Calculated properties

Compound, Space group, Functional, Theoretical band gap [eV]
BaAg₄Si₂, #65, r2SCAN, 0.00